DFT results

Calculations on A15 GaV3 (biaxially strained by +3% in the (001) plane) with AM05 (remark: without LO-TO splitting) yield an ω_max(Γ) of 273 cm^-1.
With DFT-r2SCAN, we obtain for CdCu2GeS3Se in Cm, No. 8 (remark: without LO-TO splitting) an ω_max(Γ) of 364 cm^-1.
With HISS, we obtain for Zr2AgIn in P4/mmm (remark: without LO-TO splitting) an ω_max(Γ) of 181 cm^-1.
Calculations on Al2In3Ti3 in P-62m, No. 189 with SevenNet-l3i5 (machine-learned potential) (remark: without LO-TO splitting) yield an ω_max(Γ) of 293 cm^-1.
Calculations on GaAu2Sr in R-3m, No. 166 with SevenNet-0 (machine-learned potential) (remark: without LO-TO splitting) yield an ω_max(Γ) of 131 cm^-1.
Calculations on SnCsTeS2 in P1, No. 1 with DFT-r2SCAN (remark: without LO-TO splitting) yield an ω_max(Γ) of 449 cm^-1.
Calculations on AlYSbAsO8 in I-4m2, No. 119 with MACE-MPA-0 (machine-learned potential) (remark: without LO-TO splitting) yield an ω_max(Γ) of 948 cm^-1.
With DFT-PBEsol, we obtain for KCsPF6 in P3m1, No. 156 (remark: without LO-TO splitting) an ω_max(Γ) of 522 cm^-1.
Calculations on In2Ge2O7 in C2/m (on the lattice of Y2Ge2O7) with DFT-r2SCAN (remark: without LO-TO splitting) yield an ω_max(Γ) of 953 cm^-1.
With WC, we obtain for Tl2LaRbI6 in R3, No. 146 (remark: without LO-TO splitting) an ω_max(Γ) of 133 cm^-1.
Calculations on In2AlAs2Bi in Cm (on the lattice of In2AlAs2Sb) with DFT-r2SCAN (remark: without LO-TO splitting) yield an ω_max(Γ) of 353 cm^-1.
Calculations on TaKF6 in Fm-3m, No. 225 (using the RbTaF6 cell parameters) with DFT-HSE06 (remark: without LO-TO splitting) yield an ω_max(Γ) of 691 cm^-1.
Calculations on SnHf2Se6 in P-3m1, No. 164 (biaxially strained by +1.5% in the (0001) plane) with rVV10 (remark: without LO-TO splitting) yield an ω_max(Γ) of 237 cm^-1.
Calculations on MgLuNO in Pmma with DFT-r2SCAN (remark: without LO-TO splitting) yield an ω_max(Γ) of 550 cm^-1.
Calculations on TlLi2PO4 in I-42m, No. 121 with SevenNet-l3i5+D3(BJ) (machine-learned potential) (remark: without LO-TO splitting) yield an ω_max(Γ) of 931 cm^-1.
Calculations on hexagonal MnPtGa in P63/mmc with DFT-PBEsol (remark: without LO-TO splitting) yield an ω_max(Γ) of 255 cm^-1.
Calculations on Zn4NiRh2 in I4/mmm, No. 139 with SevenNet-0 (machine-learned potential) (remark: without LO-TO splitting) yield an ω_max(Γ) of 260 cm^-1.
Calculations on TiCs2F6 in P-3m1, No. 164 with DFT-r2SCAN (remark: without LO-TO splitting) yield an ω_max(Γ) of 588 cm^-1.
With DFT-PBEsol, we obtain for ordered RbGaSi0.5Ge0.5 in P-6m2, No. 187 (biaxially strained by +2% in the (0001) plane) (remark: without LO-TO splitting) an ω_max(Γ) of 316 cm^-1.
Calculations on ThNF in R-3m, No. 166 (biaxially strained by +2.25% in the (0001) plane) with SevenNet-0 (machine-learned potential) (remark: without LO-TO splitting) yield an ω_max(Γ) of 558 cm^-1.
With PET-OMAD-S (machine-learned potential), we obtain for ordered Cd0.4Zn0.6S0.4Se0.6 in R3m, No. 160 (biaxially strained by -1% in the (11-20) plane) (remark: without LO-TO splitting) an ω_max(Γ) of 326 cm^-1.
Calculations on ZnCu2Sc3 in P4/mmm, No. 123 with MACE-MPA-0 (machine-learned potential) (remark: without LO-TO splitting) yield an ω_max(Γ) of 166 cm^-1.
With DFT-PBEsol, we obtain for B2NP in R3m, No. 160 (remark: without LO-TO splitting) an ω_max(Γ) of 987 cm^-1.
Calculations on Na2PtSe2 in Cmc21 (-1.2% uniaxial strain along [010]) with DFT-r2SCAN (remark: without LO-TO splitting) yield an ω_max(Γ) of 227 cm^-1.